Computed values

Formula	System	Functional	Remark	Result
a-InGaZnO₄ functionalized with OH at 6.9 groups/nm²	surface Zn atom (bonded to 4 O; 2.6 Å below the adsorbate-free surface's top heavy atom) beside intact adsorbed ZrCl4, at a coverage of 0.86/nm²	r²SCAN+rVV10	one small patch, and a learned potential made the glass; the surface is metastable, as it has a lower form; a bond of the surface opens	shortest Zn–O bond length 1.89 Å; Zn-O bond length (max) 2.01 Å
(0001) face of wurtzite-structure ZnO after hydroxylation, carrying 5.6 OH bridges per nm²	surface Zn atom (bonded to 3 O, and to O of the adsorbate; 1.4 Å below the adsorbate-free surface's top heavy atom) beside the adsorbed product of the step O-GaEt2* + H2O → O-GaEt(OH)* + C2H6 (earlier: GaEt3 binds at O-H and loses Et as C2H6), at a coverage of 0.92/nm²	r²SCAN+rVV10	the slab has an unscreened polarization field; the product may have lower forms	shortest Zn–O bond length 1.93 Å; Zn-O bond length (max) 1.97 Å; Zn(surface)-O(adsorbate) bond distance 2.01 Å